{"formula": "silicon-I", "case": "Mo_Si, charge -1, spin 1/2, about D2d symmetry, nucleus: Si with 4 Si at 2.35 to 2.36 Å, 5.94 Å from the atom with the most spin, mean of 4 alike", "xc": "DD-PBE0 on HSE06 geometries", "spin-up minus spin-down electron count in the atom's Voronoi cell [electrons]": 0.003}